DFT results

Calculations on matlockite-type europium(III) oxychloride with PBEsol yield an energy to promote an f electron to empty band states (Hubbard-I limit) of 8.5 eV. Calculations on EuOI (europium(III) oxyiodide) (P4/nmm) with PBEsol yield an energy to promote an f electron to empty band states (Hubbard-I limit) of 8.2 eV. With PBEsol, we obtain for YbTaO₄ (ytterbium orthotantalate) (C2/c) an energy to promote an f electron to empty band states (Hubbard-I limit) of 7.8 eV. With PBEsol, we obtain for GdMgAg2 (Fm-3m) an energy to promote an f electron to empty band states (Hubbard-I limit) of 7.8 eV. Calculations on Sm₃SnN (Pm-3m) with PBEsol yield an energy to promote an f electron to empty band states (Hubbard-I limit) of 5.4 eV. Calculations on Yb₂O₃ (ytterbium(III) oxide) (Pmma) with PBEsol yield an energy to promote an f electron to empty band states (Hubbard-I limit) of 6.9 eV. Calculations on KYbO₂ (R-3m) with PBEsol yield an energy to promote an f electron to empty band states (Hubbard-I limit) of 7.0 eV. With PBEsol, we obtain for SmInSn₂ (P4/mmm) an energy to promote an f electron to empty band states (Hubbard-I limit) of 5.9 eV. With PBEsol, we obtain for NaEuO₂ (I4₁/amd) an energy to promote an f electron to empty band states (Hubbard-I limit) of 7.7 eV. With PBEsol, we obtain for SmGa₂ (P6/mmm) an energy to promote an f electron to empty band states (Hubbard-I limit) of 5.4 eV. With PBEsol, we obtain for LaYbAlO₄ (I4mm) an energy to promote an f electron to empty band states (Hubbard-I limit) of 2.0 eV. With PBEsol, we obtain for Eu₂HF₃ (Pmn2₁) an energy to promote an f electron to empty band states (Hubbard-I limit) of 2.6 eV. Calculations on EuBO₃ (europium orthoborate) (R3m) with PBEsol yield an energy to promote an f electron to empty band states (Hubbard-I limit) of 8.4 eV. Calculations on La₁₃Sm₃Mg₄Cu₄ (R3m) with PBEsol yield an energy to promote an f electron to empty band states (Hubbard-I limit) of 5.4 eV. Calculations on SmCu₅Sn (Pnma) with PBEsol yield an energy to promote an f electron to empty band states (Hubbard-I limit) of 5.4 eV. With PBEsol, we obtain for EuTaO₄ (europium tantalate) (C2/c) an energy to promote an f electron to empty band states (Hubbard-I limit) of 8.3 eV. Calculations on EuTeS₃ (R3c) with PBEsol yield an energy to promote an f electron to empty band states (Hubbard-I limit) of 1.5 eV. Calculations on YbPO₄ (ytterbium orthophosphate) (Cmcm) with PBEsol yield an energy to promote an f electron to empty band states (Hubbard-I limit) of 8.1 eV. Calculations on Sm2Rh3Ga (R-3m) with PBEsol yield an energy to promote an f electron to empty band states (Hubbard-I limit) of 5.1 eV. Calculations on monoclinic neodymia with PBEsol yield an energy to promote an f electron to empty band states (Hubbard-I limit) of 5.9 eV.